Simulation summary

When a cadmium-on-magnesium substitution (site 4 of 7) in Mg14YSn (Amm2) (1-in-42 replacement) is calculated with HSE03, the density of states within about 0.4 eV of the Fermi level is 0.418 states/eV per atom.
We ran rMS-RPBEl on Ni8ZnSi2 (Immm) and found that its calculated band gap is 0.00 eV.
When a boron-on-carbon substitution (next to 3 Nb and 3 W) in ordered Ta1.5Nb1.5WC2 (P3m1) (1-in-16 replacement) is calculated with HSE, the substitution energy is 0.08 eV.
We ran GGA-PBEsol on a silicon-on-tin substitution in Mg2Sn2GeO8 (C2/m) (1-in-4 replacement) and found that its substitution energy is -3.36 eV.
We ran GGA-PBEsol on W substituting for Si in hexagonal diamond Si (P63/mmc) (1 in 36) and found that its substitution energy is 3.97 eV.
When a bismuth-on-selenium substitution (site 1 of 5) in ordered GeS0.125Se0.875 (Cm) (1-in-14 replacement) is calculated with HSE (remark: doubtful: it includes the strain energy of another functional's geometry), the substitution energy is 2.11 eV.
When a (11-20) slab of ordered In0.25Al0.75P0.75Sb0.25 (R3m) (4.1-Å-thick slab) is calculated with r²SCAN+D3(BJ), the electron affinity is 3.60 eV.
We ran HSE12s on a (10-10) slab of NiAs-type nickel polonide (10.8-Å-thick slab) and found that its calculated band gap is 0.00 eV.
When the (100) surface of Cs2AuMnBr6 (I4/mmm) (3.9 Å film) is calculated with GGA-PBEsol, the surface energy is 0.12 J/m2.
We ran r²SCAN on an indium-on-titanium substitution in W2TiMoTe8 (Pmm2) (1-in-4 replacement) (remark: doubtful: it includes the strain energy of another functional's geometry) and found that its substitution energy is 3.10 eV.
We ran optB86b-vdW on Co3Ni5Cu2 (P3m1) (remark: doubtful: it includes the strain energy of another functional's geometry) and found that its energy of formation is 0.03 eV/atom.
We ran MACE-MPA-0 (machine-learned potential) on Ti6CoCu5 (C2/m) (remark: doubtful: it relaxed to a cell whose proportions differ from the given one's by over 8%; without LO-TO splitting) and found that its top optical phonon is 244 cm-1.
When the (100) surface of Zr2InAl (I-4m2) (4.1 Å film) is calculated with GGA-PBEsol, the calculated band gap is 0.00 eV.
We ran LDA on a (100) slab of LiMgBN2 (I-4m2) (7.6-Å-thick slab) and found that its ionization energy is 5.06 eV.
We ran HSE12s on Hf4C3S (R-3m) and found that its density of states within about 0.4 eV of the Fermi level is 0.283 states/eV per atom.
When a (11-20) slab of TiCrC (R3m) (5.9-Å-thick slab) is calculated with r²SCAN, the mean distance to the nearest neighbour is 1.948 Å, the distance between the film's outermost nuclei is 4.622 Å and the shortest distance between two atoms is 1.857 Å.
We ran r²SCAN on a (11-20) slab of LiBaBi (P6_3/mmc) (7.5-Å-thick slab) and found that its ionization energy is 3.38 eV.
We ran SG4 on the (10-11) surface of SnBr2 (P63/m) (8.1 Å film) and found that its electron affinity is 3.21 eV.
When a zinc-on-indium substitution in ordered BaIn0.5Ga1.5Ge2 (P-4m2) (1-in-4 replacement) is calculated with PET-MAD-S 1.6 (machine-learned potential), the substitution energy is -0.35 eV.
We ran HSE on a (100) slab of CaMnOS (Cmc2_1) (7.5-Å-thick slab) (remark: not the ground state; doubtful: the cells may differ in a second way, such as a distortion that only some of them made, so their differences needn't come from the stated change) and found that its calculated band gap is 2.68 eV.
We ran GGA-PBEsol on Ba2GeO2S2 (P21/m) (remark: doubtful) and found that its hole mass (harmonic mean over directions) is 0.953 m_e.
We ran r²SCAN on tetragonal barium magnesium disilicate and found that its hole mass (harmonic mean over directions) is 5.461 m_e.
When a (11-20) slab of CdZn2S3 (R3m) (5.8-Å-thick slab) is calculated with GGA-PBEsol, the electron affinity is 3.76 eV.
When a (010) slab of CuNbO3 (P-1) (13.5-Å-thick slab) is calculated with HSE, the ionization energy is 6.04 eV.